Q: What does r²SCAN+rVV10 give for a surface Ti atom (bonded to 6 N; 3.6 Å below the surface's top heavy atom; one of 12 alike) of fully oxygen-covered TiN(111), with the O adatoms extending the N sublattice and a third of them carrying H (remark: an idealized termination)?
A: The Ti-N bond length (min) is 2.11 Å and the longest Ti–N bond is 2.13 Å.